Calculated properties

the gas-phase silylation Ir(acac)(cod) + Si2H6 → Ir(SiH3)(cod) + SiH3OC(CH3)(CHC(CH3)(O)), acac: acetylacetonate, cod: 1,5-cyclooctadiene | PBE0-D3(BJ)//ωB97X-D3(BJ) (remark: not checked against measurements; a far lower saddle may exist) | transition-state enthalpy at 298 K (relative to the separated reactants, singlet path, step 2 of 2) 34.2 kJ/mol
1,2,4-triazole adsorbed on Mo(110), with half a layer of O in threefold hollows (2×1), 0.89 intact molecules per nm² | r2SCAN+rVV10 | shortest bond from adsorbate N to surface Mo 2.27 Å | shortest hydrogen bond (N-H···O, from the adsorbate's H to the acceptor) 1.95 Å | largest change in C-N bond length on adsorption -0.019 Å | largest change in N-H bond length on adsorption 0.017 Å | largest change in N-N bond length on adsorption 0.010 Å
slab of Si(001) with an otherwise unterminated 2×1 surface, band of the Si-H stretch of SiH bonded to Ge and two Si (one mode per cell) at the reacting site before the step H* + H* → H2(g) (at the two atoms of one dimer (Si-H and Ge-H)), cell area 2.4 nm² | r2SCAN+rVV10 (remark: not checked against measurements; this method's intensities are noisy on Si and Ge, and weak ones by twofold or more) | infrared intensity (per cell, field normal to the surface) 15 km/mol
amorphous-phase InGaZnO₄, metal with a share of the trapped electrons at an O vacancy holding one H (charge -1; with two electrons trapped on metals) | HSE06 on r2SCAN geometries (remark: such values missed their lab check, which had only other elements; a learned potential made the glass; some sites may ionize in a larger cell; some sites aren't minima in HSE06; some sites include a lasting rearrangement of the glass; most sites are probably less stable than at charge +1) | size of the quadrupole coupling C_Q of ¹¹⁵In (mean over the 5 sites where it's bonded to 5 O) 258 MHz
GaN, point defect Feᵢ, charge +1, spin 3/2, about C3v symmetry, nucleus: N with 4 Ga at 1.95 to 2.00 Å, 2.47 Å from the atom with the most spin, mean of 3 alike | HSE | net p spin on the atom (in its PAW sphere) 0.016 electrons
gaseous TiCl3, 10 Pa diluted in 100 Pa N₂ | unimolecular rate theory on ωB97M(2)//PBE0-D3(BJ) (remark: the same calculation in ωB97M-V missed its lab check on main-group rates) | log10 of an upper bound on the total one-step unimolecular decomposition rate in s⁻¹ (100 °C) -45.8 | log10 of an upper bound on the total one-step unimolecular decomposition rate in s⁻¹ (200 °C) -33.4 | log10 of an upper bound on the total one-step unimolecular decomposition rate in s⁻¹ (300 °C) -25.4 | log10 of an upper bound on the total one-step unimolecular decomposition rate in s⁻¹ (400 °C) -19.9
phosphosilicate glass with one P to eight Si (modelled as Si32P4O74), reaction Si-O + HBr → Si-Br + H-O of one molecule with one Si-O bond, at one 1.62 Å bond picked as typical, with the attacked Si bonded to 4 O, and the leaving O to 2 Si at an angle of 148° to the bond | r2SCAN+rVV10 (remark: barely checked against measurements; the glass is a bond-switching model; probably about 0.2 eV too low, to judge by coupled cluster on molecules) | transition-state energy (relative to the free gas and the empty glass) 1.87 eV | activation barrier (from the molecule's lowest state beside the bond) 0.93 eV
amorphous InGaZnO_x (In/Ga/Zn molar ratio 1/4/1), O vacancy (charge +1; the missing O was bonded to 1 In and 1 Ga; nearest metals Ga at 1.9 Å, In at 1.9 Å, Ga at 2.7 Å, Zn at 3.0 Å and Ga at 3.6 Å) | HSE (remark: not checked against measurements; a learned potential made the glass) | energy relative to the mean of the two neighbouring charge states (positive if this form is never stable) 1.20 eV
P21/c Hf₀.₅Zr₀.₅O₂ with 6.25% of the cations replaced by Gd, charge-balanced by O vacancies at 1.56% site concentration, polar-phase (001) in-plane lattice, ε_∥ = -3%, this phase in its lowest-energy epitaxial orientation, single quasirandom Hf₁₅Zr₁₅Gd₂O₆₃ supercell | GGA-PBEsol (remark: not checked against measurements) | shortest edge of the pseudocubic cell 4.901 Å | middle edge of the pseudocubic cell 5.101 Å | longest edge of the pseudocubic cell 5.448 Å
rock salt-type Ga₀.₇₅Sc₀.₂₅N:Al (33.3% of cations), stress-free, Ga₂₀Al₁₆Sc₁₂N₄₈ SQS supercell, one configuration | r2SCAN+rVV10 | lattice constant a 4.238 Å
Al(SiH₃)₂⁺ + SiH₃⁻ channel in the electron-impact ion-pair dissociation of gas-phase Al(SiH₃)₃ | ωB97M-V//ωB97X-D3(BJ) (remark: not checked against measurements) | thermochemical threshold energy at 0 K 7.69 eV
centrosymmetric orthorhombic (Pbcn) ZrO₂ with In dopants on 12.5% and Ta dopants on 12.5% of the metal sites, stress-free, Zr₂₄In₄Ta₄O₆₄ SQS supercell, one configuration | r2SCAN+rVV10 | mean Bader charge of In 2.03 e | mean Bader charge of Zr 2.70 e | mean Bader charge of Ta 3.04 e | mean Bader charge of O -1.33 e